interstitial H near the interface of amorphous Al2O3 on ZnO(11-20), distance to interface 1 = 1.9 Å, in a-Al$_{2}$O$_{3}$, CN(O) = 1 at q = +1, CN(Al) = 1 at q = -1
functional: TASK
remark: one site in one model; a metastable level in HSE06; the same calculation in HSE06 missed its lab check
transition level above valence band of ZnO (0/-1): 0.62 eV